{"formula": "Al(CH3CH(CH2)CH3)2Cp adsorbed on Al-terminated D023-ZrAl3(110)", "xc": "rev-vdW-DF2", "remark": "this method missed its lab check; some starts fell apart, so it may be short-lived", "formation energy referenced to the free CpAl(CH3CH(CH2)CH3)2 molecule [eV]": -1.37, "formation energy referenced to solid Al and gas-phase CH4 and H2 [eV]": 9.53}
{"formula": "O vacancy with one H inside, in amorphous InWO (cation ratio In:W = 14:1)", "case": "mean over sites, Fermi level at the conduction band minimum, against ½O2 and ½H2", "xc": "r2SCAN meta-GGA", "remark": "a learned potential made the glass; not checked against measurements; single trapped electrons weren't searched, and may be lower in hybrids; some of its traps are shallow in r2SCAN, and may ionise in a larger cell; at some sites another trap is over 1 eV lower", "E_f (q = -1) [eV]": 5.44}
{"formula": "Al(CH3)* on Al/Ni-terminated NiAl(110) with 5.3 Al(CH3)/nm² preadsorbed", "case": "0.94 nm² cell", "xc": "optB88-vdW//rev-vdW-DF2", "remark": "the same calculation in rev-vdW-DF2 missed its lab check on clean surfaces", "formation energy referenced to solid Al and gas-phase CH4 and H2 [eV]": -0.46, "adsorption energy difference from the bare surface (positive if weaker) [eV]": -0.08}
{"formula": "CHCCHCHCCH2C adsorbed on Ir(100)", "xc": "r²SCAN+rVV10//rev-vdW-DF2", "remark": "the same calculation in rev-vdW-DF2 missed its lab check", "formation energy referenced to gas-phase CH4 and H2 [eV]": 5.56}
{"formula": "C_i defect near the interface of nitrided SiO2 on the (11-20) face of 4H-SiC", "case": "0.9 Å into the 4H-SiC from interface 2, bonded to 1 O at charge +2, bonded to 1 N + 3 Si at charge -2, Fermi level at the VBM of 4H-SiC, against graphite", "xc": "r2SCAN meta-GGA", "remark": "one site in one model; includes a wider rearrangement of the stack; not checked against measurements", "E_f (q = -2) [eV]": 10.02}
{"formula": "CHOH adsorbed on Rh(111) precovered with 1.3 (Cp) per nm²", "case": "1.57 nm² cell", "xc": "RPBE//rev-vdW-DF2", "remark": "the same calculation in rev-vdW-DF2 missed its lab check on clean surfaces", "formation energy relative to CH4(g), H2O(g) and H2(g) [eV]": 1.93}
{"formula": "In on Hf's site near the interface of amorphous HfO2 on amorphous InGa3Zn2O8", "case": "1.5 Å into the amorphous HfO2 from interface 1, at a site bonded to 5 O, Fermi level at the VBM of amorphous InGa3Zn2O8, against tetragonal In and hcp Hf", "xc": "HISS", "remark": "one site in one model; a hybrid's energy for a metal is a doubtful reference; not checked against measurements", "E_f (q = 0) [eV]": 8.51, "E_f (q = -1) [eV]": 9.61}
{"formula": "interstitial Cl in amorphous Ga-Zn oxide (Ga:Zn = 2:1)", "case": "at a site where it rests at charge -1 as a chloride ion, with Cl bonded to Ga at 2.21 Å, Fermi level at the conduction band minimum, against ½Cl2", "xc": "r2SCAN meta-GGA", "remark": "a learned potential made the glass; not checked against measurements; one site in one model", "E_f (q = -1) [eV]": -1.84}